Calculated properties

When a (001) slab of NiCoZr (space group No. 74) is calculated with r²SCAN, the surface formation energy is 2.25 J/m2.

We ran r²SCAN on a (110) slab of TlBO2 (space group No. 76) (remark: perhaps lowered by a distortion) and found that its surface formation energy is 0.26 J/m2.

We ran r²SCAN on a (130) slab of NiHf3C (space group No. 63) (non-spin-polarized) and found that its surface formation energy is 2.06 J/m2.

We ran PBEsol on a (150) slab of Sn2Y (space group No. 63) and found that its surface formation energy is 0.99 J/m2.

We ran r²SCAN on a (331) slab of BeIr2Si (space group No. 225) and found that its surface formation energy is 1.89 J/m2.

We ran r²SCAN+rVV10 on a (100) slab of ordered AlAs0.25P0.75 (space group No. 38) and found that its surface formation energy is 1.11 J/m2.

When a (010) slab of Pr2GeAs (space group No. 63) is calculated with r²SCAN, the surface formation energy is 0.78 J/m2.

We ran r²SCAN on a (213) slab of Ga3AuNd (space group No. 107) and found that its surface formation energy is 1.12 J/m2.

When a (110) slab of CrCuTeO6 (space group No. 7) is calculated with r²SCAN+U, the surface formation energy is 0.81 J/m2.

We ran r²SCAN on the (001) surface of MgCoGa2 (space group Cmcm) (no spin) and found that its surface formation energy is 1.31 J/m2.

We ran r²SCAN on a (01-12) slab of calcite LuBO3 (space group No. 167) and found that its surface formation energy is 1.15 J/m2.

We ran r²SCAN on a (111) slab of FeMo24W7 (space group No. 225) and found that its surface formation energy is 3.27 J/m2.

When a (0001) slab of ordered Ba0.5Sr3.5Al6O12Se (space group No. 160) is calculated with r²SCAN (remark: may be polar), the surface formation energy is 1.36 J/m2.

When a (31-2) slab of TaRuSr2O6 (space group No. 12) is calculated with r²SCAN, the surface formation energy is 1.50 J/m2.

When a (210) slab of CNSF5 (space group No. 62) is calculated with r²SCAN+rVV10, the surface formation energy is 0.10 J/m2.

We ran r²SCAN on a (30-1) slab of Al31ScSb16P16 (space group No. 5) and found that its surface formation energy is 0.79 J/m2.

We ran r²SCAN+U+rVV10 on a (012) slab of Zr5Pb5O14 (space group No. 1) (remark: perhaps lowered by a distortion) and found that its surface formation energy is 1.02 J/m2.

When a (0001) slab of Sn2CuCoHf2 (space group No. 156) (non-spin-polarized) is calculated with r²SCAN, the surface formation energy is 1.73 J/m2.

We ran r²SCAN on the (110) surface of Y2Mo3Si4 (space group P21/c) and found that its surface formation energy is 1.97 J/m2.

We ran PBEsol on a (211) slab of A15 SnMo3 (space group No. 223) and found that its surface formation energy is 2.47 J/m2.

When the (331) surface of Hf2OsIr (space group Fm-3m) is calculated with r²SCAN+rVV10, the surface formation energy is 2.39 J/m2.

When a (130) slab of Zr4SiC2 (space group No. 63) is calculated with r²SCAN, the surface formation energy is 1.75 J/m2.

We ran r²SCAN on a (211) slab of ordered W0.125Mo0.875 (space group No. 229) and found that its surface formation energy is 3.21 J/m2.

When a (001) slab of CrOCl (space group No. 59) is calculated with r²SCAN+U+rVV10, the surface formation energy is 0.13 J/m2.